DFT results

Crystal  Method  Remark  Result
Pm-3m YB6(110) on P6422 TaSi2(10-10), fit 2  r2SCAN+rVV10  -  work of interfacial separation 3.19 J m⁻²; minimum interfacial distance 1.99 Å; contact potential difference Φ(film) − Φ(substrate) 1.71 eV
film of SiO$_{2}$(101) (P4$_{1}$2$_{1}$2) on SrAu$_{2}$O$_{4}$(110)  r2SCAN+rVV10  -  work of interfacial separation 2.68 J m⁻²; minimum interfacial distance 1.62 Å; interface dipole barrier 2.96 eV
film of NbAs$_{2}$(20$\bar{1}$) on SmSF(001)  r2SCAN+rVV10  this method failed a lab check: work of separation  work of interfacial separation 0.492 J m⁻²
film of Cu$_{2}$MgSiS$_{4}$(010) on Cu$_{2}$CdSiTe$_{4}$(103)  r2SCAN+rVV10  -  work of interfacial separation 0.281 J m⁻²; minimum interfacial distance 2.29 Å; interface dipole barrier -0.0573 eV
CoAl(110) on HfN(110) (rock salt structure)  r2SCAN+rVV10  -  work of separation (WoS) 3.43 J m⁻²; min(W$_{sep}$, 2γ_metal) 3.43 J m⁻²; angle of contact 73.6 degrees; interface spacing 2.20 Å
film of KNO$_{3}$(11$\bar{2}$0) on rhombohedral Al$_{2}$O$_{3}$(0001)  r2SCAN+rVV10  -  work of interfacial separation 1.08 J m⁻²; minimum interfacial distance 1.87 Å; interface dipole barrier -0.701 eV
film of FeAs$_{2}$(101) on Mg$_{2}$NF(001)  r2SCAN+rVV10  -  work of interfacial separation 1.10 J m⁻²; minimum interfacial distance 2.09 Å; interface dipole barrier 2.12 eV
Pmmn Cu3Sn(001) on Cmc21 SrBi2Ta2O9(110)  r2SCAN+rVV10  this method failed a lab check: work of separation  work of interfacial separation 0.783 J m⁻²
Pm-3n Mo3Ga(110) on R-3m LiPb(01-12)  r2SCAN+rVV10  -  work of interfacial separation 2.55 J m⁻²; minimum interfacial distance 2.75 Å; contact potential difference Φ(film) − Φ(substrate) 0.155 eV
film of Zr$_{3}$Si(100) on Cu(100)  r2SCAN+rVV10  -  work of interfacial separation 3.28 J m⁻²; minimum interfacial distance 2.45 Å; contact potential difference Φ(film) − Φ(substrate) -1.12 eV
film of hexagonal ZnS(0001)A [4H polytype] on Sb$_{2}$Te$_{3}$(0001)  r2SCAN+rVV10  -  work of interfacial separation 0.326 J m⁻²; minimum interfacial distance 2.55 Å; interface dipole barrier 0.233 eV
V(110)/spinel-type MgAl$_{2}$O$_{4}$(001) stack  r2SCAN+rVV10  this method failed a lab check: a work of adhesion's change between two substrates  work of separation (WoS) 1.23 J m⁻²; min(W$_{sep}$, 2γ_metal) 1.23 J m⁻²; angle of contact 125 degrees